* PdNiSi₂ (P2₁), (001)-oriented surface, 9.3 Å slab: PBEsol surface energy σ 0.85 J/m²
* coloradoite (mercuric telluride), (110)-oriented surface, 11.8 Å slab: PET-OMat-S+D3(BJ) (machine-learned potential) surface energy σ 0.27 J/m²